We ran hybrid DFT (HSE06) on chalcopyrite zinc silicon nitride (ε_biax = +3% in the (110) plane, all other strains zero) and found that its calculated band gap is 4.22 eV. Experiment gives unstrained Ga2 Ru1 (Fddd) an optical gap of 0.85 eV (298 K). We ran hybrid DFT (HSE06) on orthorhombic Ga2 Ru1 (Fddd, #70) (ε_biax = +2% in the (100) plane, all other strains zero) and found that its calculated band gap is 0.41 eV.